Calculated properties

When an O atom (bonded to 1 Ga and 3 Zn; 3.35 Å from the defect) at an O vacancy (charge +2; the missing O was bonded to 2 In and 1 Zn; nearest metals In at 2.2 Å, Zn at 2.5 Å, Ga at 2.9 Å, In at 3.4 Å and Zn at 3.5 Å) in amorphous InGaZnO4 quenched at 3 K/ps is calculated with r2SCAN (remark: not checked against measurements; a learned potential made the glass; without the cell's charged background, about 0.2 eV higher per unit of positive charge; with the core hole its sign may differ), the initial-state O 1s core-level shift (CLS) from the mean O binding energy in the defect-free film is 0.98 eV and the initial-state O 1s core-level binding energy shift relative to the same atom in the defect-free structure is 0.27 eV.